Calculated properties

monoclinic Cl2Mn (C2/m) by PET-OMat-S (machine-learned potential) (remark: doubtful: it includes the strain energy of another functional's geometry) -> formation enthalpy -1.3 eV/atom; vs experimental value: Cl2Mn (R-3m): formation enthalpy -481.3 kJ/mol (298 K)
O1-LiS2Ti by DFT (PBEsol) -> calculated density 3.235 g/cm3, ⟨d_NN⟩ 2.465 Å, a-axis length 3.383 Å, cell parameter along the c axis 6.157 Å, average nearest-neighbor distance at the 6-coordinate Ti site 2.443 Å; vs experimental value: a = 3.435, c = 6.18 Å (filled CdI2 type)
orthorhombic GeO4Si (Cmmm), applied [001]–[010] shear of +3% by DFT (r2SCAN) (remark: without LO-TO splitting) -> highest optical phonon frequency at Γ 907 cm-1
MoS2, 2D sheet, ε_biax = +0.5% in plane by DFT (PBE) -> E_vac − E_CBM 4.3 eV